First-principles data

We ran HSE06 on O on N's site next to Zn on Ga's site in wurtzite GaN (space group P63mc) (in its lowest form at each charge) (remark: not checked against measurements) and found that its hydrostatic strain-induced shift in formation energy for charge state q = 0 at ΔV/V = -1.5% is 31 meV, its hydrostatic strain-induced shift in formation energy for charge state q = 0 at ΔV/V = +1.5% is -33 meV, its ΔE_form (-2% biaxial strain, (001) plane, q = 0) is 58 meV, its ΔE_form (+2% biaxial strain, (001) plane, q = 0) is -91 meV, its change in defect formation energy at -1% strain under uniaxial stress along [100] for charge state 0, most favorable orientation is 9 meV and its change in defect formation energy at +1% strain under uniaxial stress along [100] for charge state 0, most favorable orientation is -16 meV.
When W at the Ga position in zinc-blende gallium arsenide (lowest-energy configuration for each charge state) is calculated with HSE06, the ΔE^f (q = -1, EF = Ev, hydrostatic, ΔV/V0 = -1.5%) is 18 meV and the ΔEf at -2% biaxial strain in the (001) plane, lowest-energy defect orientation, q = -1, EF = E_VBM is -63 meV.
We ran HSE06 on Ta at the Hf position neighboring Mg at the Hf position in ordered Hf0.5Zr0.5O2 (space group No. 7) (ordered alloy, lowest-energy configuration for each charge state) (remark: the supercell may bias an open shell's anisotropy; not checked against measurements) and found that its hydrostatic strain-induced shift in formation energy for charge state q = 0 at ΔV/V = -1.5% is -52 meV, its hydrostatic strain-induced shift in formation energy for charge state q = 0 at ΔV/V = +1.5% is 34 meV, its ΔE_form (-2% biaxial strain, (001) plane, q = 0) is -215 meV, its ΔE_form (+2% biaxial strain, (001) plane, q = 0) is 64 meV, its ΔE^f (q = 0, σ ∥ [100], ε = -1%) is -21 meV and its ΔE^f (q = 0, σ ∥ [100], ε = +1%) is 4 meV.